Computed values

| crystal | space group | theory | calculated lowest direct bandgap [eV] | density [g cm⁻³] | energy relative to competing phases [meV atom⁻¹] |
|---|---|---|---|---|---|
| Al2CdPoTe3 | Cm, No. 8 | HSE06+D3 | 1.89 | 5.79 | 13 |